{"compound": "a-SiO₂/a-InGaZnO₄ stack", "system": "Ga atom (bonded to 4 O at 1.84 to 1.97 Å; 2.0 Å from the defect's centre; 2.4 Å into the amorphous InGaZnO4 from the interface) at an O vacancy (charge +2; 2.2 Å into the amorphous InGaZnO4 from the interface) in a stack", "method": "hybrid DFT (HSE06)", "remark": "one small model of the interface; includes a wider rearrangement of the stack; an unsure alignment; the defect has rebonded away from its first site", "intrinsic-atomic-orbital (IAO) charge of Ga (ground state) [e]": 1.01}
{"compound": "amorphous Al2O3 on amorphous InGa3Zn2O8", "system": "Ga atom (bonded to 5 O at 1.86 to 2.04 Å; 2.8 Å from the defect's centre; 1.0 Å into the amorphous InGa3Zn2O8 from the interface) at interstitial O (charge 0; 0.9 Å into the amorphous InGa3Zn2O8 from the interface) in a stack", "method": "hybrid DFT (HSE06)", "remark": "one small model of the interface", "intrinsic-atomic-orbital (IAO) charge of Ga (ground state) [e]": 1.11}
{"compound": "Al₂O₃ layer on the (0001) surface of GaN", "system": "Ga atom (bonded to 4 N at 1.90 to 1.96 Å; 4.0 Å from the defect's centre; 3.5 Å into the GaN from the interface at the Ga face (0001) of GaN) at interstitial H (charge -1; 0.1 Å into the amorphous Al2O3 from the interface at the Ga face (0001) of GaN) in a stack", "method": "hybrid DFT (HSE06)", "remark": "one small model of the interface; the glass has partly ordered", "intrinsic-atomic-orbital (IAO) charge of Ga (ground state) [e]": 0.85}
{"compound": "SiO₂ on the polar planes of Al₀.₂₅Ga₀.₇₅N", "system": "Ga atom (bonded to 4 N at 1.95 to 1.97 Å; 3.5 Å from the defect's centre; 3.9 Å into the Al0.25Ga0.75N from the interface at the N face (000-1) of Al0.25Ga0.75N) at interstitial H (charge +1; 5.1 Å into the Al0.25Ga0.75N from the interface at the N face (000-1) of Al0.25Ga0.75N) in a stack", "method": "hybrid DFT (HSE06)", "remark": "one small model of the interface", "intrinsic-atomic-orbital (IAO) charge of Ga (ground state) [e]": 0.85}
{"compound": "coherently strained Al₀.₂₅Ga₀.₇₅N on GaN(0001)", "system": "Ga atom (bonded to 4 N at 1.93 to 1.96 Å; 2.4 Å from the defect's centre; 3.5 Å into the GaN from the interface at the Ga face (0001) of GaN) at interstitial H (charge +1; 5.0 Å into the GaN from the interface at the Ga face (0001) of GaN) in a stack", "method": "hybrid DFT (HSE06)", "remark": "one small model of the interface; the alloy is an ordered stand-in", "intrinsic-atomic-orbital (IAO) charge of Ga (ground state) [e]": 0.87}